Calculated properties

crystal  case  method  remark  ΔEel(quartet → doublet) [eV]
gaseous Si2⁺  quartet, cation of: disilicon  PBE0-D3(BJ)//ωB97X-D3(BJ)  the doublet is spin-contaminated, so the true gap may differ much  0.27
gaseous MoCp(OMe)⁺  quartet, cation of: (cyclopentadienyl)(methoxo)molybdenum  r²SCAN-D4//ωB97X-D3(BJ)  the doublet is spin-contaminated, so the true gap may differ much  0.50
gaseous WHCl3⁻  quartet, anion of: trichlorohydridotungsten  r²SCAN-D4//ωB97X-D3(BJ)  the doublet is spin-contaminated, so the true gap may differ much  0.38
gaseous RuOBr  name: bromooxoruthenium  ωB97M-V//ωB97X-D3(BJ)  a ground state's spin is unsure  -0.02
gaseous MoH2F2⁻  quartet, anion of: difluorodihydridomolybdenum  r²SCAN-D4//ωB97X-D3(BJ)  a ground state's spin is unsure  0.32
gaseous RhO  name: rhodium monoxide  B2GP-PLYP-D3(BJ)//ωB97X-D3(BJ)  the doublet is spin-contaminated, so the true gap may differ much  0.34
gaseous RhCl3⁺  quartet, cation of: rhodium trichloride  r²SCAN-D4//ωB97X-D3(BJ)  a ground state's spin is unsure  0.28
gaseous MnBr(CO)2⁻  quartet, anion of: bromodicarbonylmanganese  r²SCAN-D4//ωB97X-D3(BJ)  the doublet is spin-contaminated, so the true gap may differ much; a ground state's spin is unsure  -0.06
gaseous NbH3⁻  quartet, anion of: niobium trihydride  ωB97M-V//ωB97X-D3(BJ)  the doublet is spin-contaminated, so the true gap may differ much  0.54
gaseous TiCpMe⁻  quartet, anion of: (cyclopentadienyl)(methyl)titanium  B2GP-PLYP-D3(BJ)//ωB97X-D3(BJ)  the doublet is spin-contaminated, so the true gap may differ much; a ground state's spin is unsure; more diffuse functions might bind the anion more  0.19
gaseous RuCl(CO)  name: carbonylchlororuthenium  B2GP-PLYP-D3(BJ)//ωB97X-D3(BJ)  a ground state's spin is unsure  0.18
gaseous Mo(O)H  name: hydridooxomolybdenum  r²SCAN-D4//ωB97X-D3(BJ)  the doublet is spin-contaminated, so the true gap may differ much  0.44